chalcopyrite ZnGeP2 (I-42d), +0.5% biaxial strain in the (110) plane by DFT (r2SCAN) → lattice constant a 5.454 Å, lattice constant c 10.78 Å, density 4.141 g/cm³, mean distance to the nearest neighbour 2.343 Å, shortest distance from Zn to its first shell of neighbours 2.363 Å, longest distance from Zn to its first shell of neighbours 2.369 Å; vs experiment: unstrained ZnGeP2 (I-42d): a = 5.465 Å, density = 4.146 g/cm³ (single crystal)
CsNaMoCl6 (P312, #149), (0001) in-plane biaxial strain of -1.2% by MACE-MPA-0 (machine-learned potential) → volume 35.4 Å³/atom
HgZn3Se3Te (P3m1) by DFT (PBEsol) → shear modulus (Hill average) 20.55 GPa, Young's modulus (Hill average) 54.85 GPa, elastic constant C11 80.69 GPa, elastic constant C12 41.58 GPa, elastic constant C13 36.15 GPa, elastic constant C33 110.0 GPa
MoRh3Ga2 (P4/mmm) by hybrid DFT (HSE06) → lowest optical phonon at the zone centre (negative if imaginary) 98.61 cm⁻¹